Simulation summary

Compound & System & Method & Remark & Result \\
\hline
hexagonal GaN & iron-for-gallium substitution paired with an arsenic-for-nitrogen substitution, charge +2, spin 5/2, about Cs symmetry, nucleus: N with 1 Fe at 1.91 Å and 3 Ga at 1.95 to 1.99 Å, 1.91 Å from the atom with the most spin, mean of 2 alike & HSE06 & a state with opposed spins is lower; not HSE06's ground state & isotropic ¹⁴N hfcc 3.38 MHz; ¹⁴N anisotropic hyperfine constant b (A∥ = a + 2b) 0.55 MHz; ¹⁴N NQCC 0.64 MHz; electric field gradient asymmetry parameter 0.35; spin density integrated over the atom's Voronoi cell 0.162 electrons; s-orbital spin population in the atom's PAW sphere 0.007 electrons \\
TiN(001)/m-HfO$_{2}$(010)/TiN(001) stack & O on N's site (4.2 Å into the electrode from the electrode's outer plane; nearest its centre are O at 0.0 Å, Ti at 2.2 Å and Ti at 2.2 Å) in a stack & PBEsol on r2SCAN geometries & atoms' shifts narrowly missed their lab check; one small model of the interface; the stack has a lower, rebuilt form & average initial-state Ti 2p BE shift due to the defect for 6 atoms 2.2 Å from its center 0.01 eV; average initial-state N 1s BE shift due to the defect for 2 atoms 2.9 Å from its center 0.01 eV; average initial-state N 1s BE shift due to the defect for 8 atoms 3.0 Å from its center 0.05 eV \\
bare Al(111) & adsorbed product of the step B2H6 → H* + B2H5* (B2H6 dissociates at its B-H bond), coverage 0.91 per nm² & r2SCAN on r2SCAN+rVV10 geometries & the product may have lower forms & WF after adsorption 4.25 eV \\
amorphous Ga-Zn oxide (Ga:Zn = 1:2) & H atom (of a hydroxyl; nearest O at 0.968 and 2.24 Å; its O has Zn at 2.05 Å (which has 3 O), Zn at 2.08 Å (5 O), Zn at 2.16 Å (5 O)) at interstitial H (charge -1; as a hydroxyl; nearest metals Zn at 2.2 Å, Zn at 2.4 Å, Zn at 2.4 Å, Zn at 2.4 Å and Zn at 2.7 Å) & LAK on r2SCAN geometries & such values missed their lab check, which had only other elements; a learned potential made the glass; metals trap two of the electrons, and in HSE06 such forms are almost never as stable as charge +1; includes a lasting rearrangement of the glass & ²H quadrupolar coupling constant (C_Q) 0.303 MHz; quadrupolar asymmetry parameter η$_{Q}$ 0.01 \\
non-crystalline ZrO$_{2}$ & reaction Zr-O + H2S → Zr-SH + H-O of one molecule with one Zr-O bond, at the TS of a reactive Zr–O bond of 1.96 Å, one chosen for a low product, attacked Zr bound to 6 O, leaving O bound to 2 Zr, angle 146° to the bond & r2SCAN+rVV10 & a learned potential made the glass; other bonds change too & imaginary frequency ν‡ with the rest of the glass network frozen 386 1/cm; distance of the departing oxygen atom from the attacked zirconium atom 2.26 angstrom; distance of the molecule's sulfur atom from the attacked zirconium atom 2.77 angstrom; interatomic distance between the reacting molecule's S and the migrating H 1.45 angstrom; O(leaving)–H(transferred) distance 1.40 angstrom \\
the gas-phase protolysis Rh(MeCp)(chd) + CH3SH → Rh(CH3S)(chd) + MeCpH & MeCpH: 1-methylcyclopentadiene, chd: 1,3-cyclohexadiene & r2SCAN-D4//ωB97X-D3(BJ) & the same calculation in ωB97M-V missed its lab check on transition metals' reaction enthalpies & heat of reaction ΔH at 298 K 114.0 kJ/mol \\
aqueous conversion of [Ta(HPO4)(H2PO4)(OH)3]⁻ (distorted octahedral, singlet, ligand bound by 3 phosphoryl O, protonated at phosphoryl O ×3) to [Ta(H2PO4)2(OH)4]⁻ (octahedral, singlet, ligand bound by 2 phosphoryl O, protonated at phosphoryl O ×4) & balanced by liquid water; ligand, in any protonation state: phosphate & LC-ωPBE-D3(BJ)/SMD//B3LYP-D4 with no outer waters & not checked against measurements & Gibbs energy change under standard-state conditions at 25 °C 18.1 kJ/mol \\
gas-phase reaction between OsO$_{4}$ and CH$_{3}$OH yielding the addition product OsO$_{3}$(CH$_{3}$O)(OH) & - & PW6B95-D3(BJ)//ωB97X-D3(BJ) & not checked against measurements & heat of reaction ΔH at 298 K 59.5 kJ/mol \\
c-In$_{2}$O$_{3}$ & silver-for-indium substitution, charge -1, spin 1/2, on the In site with 6 O at a mean 2.19 Å, about C2 symmetry, nucleus: In with 6 O at 2.14 to 2.24 Å, 3.77 Å from the atom with the most spin, mean of 2 alike & HSE06 & the isotropic part lacks core polarization & isotropic hyperfine coupling constant a$_{iso}$ for ¹¹⁵In -17.1 MHz; ¹¹⁵In anisotropic HF coupling A$_{aniso}$ (A∥ = A$_{iso}$ + 2A_aniso) 1.52 MHz \\
TiN(100), N→O substituted (2.8 nm⁻²), from the bare surface & recoil ejection of TiO from the surface, one trajectory at a recoil energy of 11.07 eV, collective outward-normal kick to TiO including bridging ligands, 3 Ti-N, 1 Ti-O and 4 O-Ti surface bonds, Ti 0.22 Å below the highest atom, 0.71 nm² cell, 0 K & r2SCAN molecular dynamics & - & TiO center-of-mass kinetic energy along the surface normal at 9.24 fs 9.79 eV; TiO center-of-mass kinetic energy along the surface normal at 19.42 fs 7.94 eV; TiO center-of-mass kinetic energy along the surface normal at 30.68 fs 5.68 eV; TiO center-of-mass kinetic energy along the surface normal at 43.76 fs 3.78 eV; TiO center-of-mass kinetic energy along the surface normal at 59.07 fs 2.73 eV; TiO center-of-mass kinetic energy along the surface normal at 78.57 fs 1.77 eV \\
amorphous In-Ga-Zn oxide (In:Ga:Zn = 2:3:1) & O atom (bonded to 1 In, 2 Ga and 1 Zn; 3.59 Å from the defect) at an O vacancy (charge 0; the missing O was bonded to 1 In, 1 Ga and 1 Zn; nearest metals In at 1.8 Å, Ga at 2.0 Å, Zn at 2.2 Å, In at 3.3 Å and In at 3.5 Å) & LAK on r2SCAN geometries & such values missed their lab check; a learned potential made the glass; includes a lasting rearrangement of the glass & C_Q (e²qQ/h) of ¹⁷O -3.11 MHz \\
hydroxylated α-Al2O3(0001), with 15.3 bridging OH per nm² & band of the rock of CH2 bonded to C and Si (mixed with the rock of CH3 bonded to C; rock of CH2 bonded to two C; the higher in wavenumber of 2 such; one mode per cell) at the reacting site after the step O-H* + Si(nPr)Cl3 → O-Si(nPr)Cl2* + HCl, 1.4 nm² cell & r2SCAN+rVV10 & not checked against measurements; the product may have lower forms & IR intensity per cell with the field normal to the surface 0.8 km/mol \\